DFT results

With Boltzmann equation in r2SCAN+U, with Cr's mass set to 114.8, we obtain for RbCrV$_{3}$O$_{8}$ in Cm (temperature: 300, mass of: Cr, mass: 114.8) (remark: without scattering by spins) a κ$_{ph}$ along b (300 K, Peierls–Boltzmann equation, r²SCAN+U, mass substitution on one element) of 13.40 W/mK and a κ$_{L}$ along c at 300 K (r2SCAN+U BTE, modified mass for one element) of 4.72 W/mK.

With Boltzmann equation in r2SCAN+U, with H's mass set to 16, we obtain for MoO(OH) in Pmn21 (temperature: 300, mass of: H, mass: 16.0) (remark: without scattering by spins) a κ$_{ph}$ along b (300 K, Peierls–Boltzmann equation, r²SCAN+U, mass substitution on one element) of 24.97 W/mK and a κ$_{L}$ along c at 300 K (r2SCAN+U BTE, modified mass for one element) of 28.33 W/mK.

With Boltzmann equation in r2SCAN+U, with Pb's mass set to 69, we obtain for Pb$_{2}$MoO$_{4}$ in P2$_{1}$/c (temperature: 300, mass of: Pb, mass: 69.0) (remark: without scattering by spins) a κ$_{ph}$ along b (300 K, Peierls–Boltzmann equation, r²SCAN+U, mass substitution on one element) of 2.99 W/mK and a κ$_{L}$ along c at 300 K (r2SCAN+U BTE, modified mass for one element) of 2.98 W/mK.

With Boltzmann equation in r2SCAN+U, with Ta's mass set to 51, we obtain for Ta$_{2}$VO$_{6}$ in P4$_{2}$/mnm (temperature: 300, grain: 50, mass of: Ta, mass: 51.0) (remark: without scattering by spins) a κ$_{ph}$ along b (300 K, Peierls–Boltzmann equation, r²SCAN+U, mass substitution on one element) of 11.30 W/mK, a κ$_{L}$ along c at 300 K (r2SCAN+U BTE, modified mass for one element) of 10.73 W/mK and a mean LTC at 300 K and 50 nm grain size from BTE calculations in r2SCAN with a Hubbard U correction after changing one element's atomic mass of 6.15 W/mK.

With Boltzmann equation in r2SCAN+U, with Pd's mass set to 195, we obtain for CuPdO$_{2}$ in Pmna (temperature: 300, mass of: Pd, mass: 195.0) (remark: without scattering by spins) a κ$_{ph}$ along b (300 K, Peierls–Boltzmann equation, r²SCAN+U, mass substitution on one element) of 45.68 W/mK and a κ$_{L}$ along c at 300 K (r2SCAN+U BTE, modified mass for one element) of 51.77 W/mK.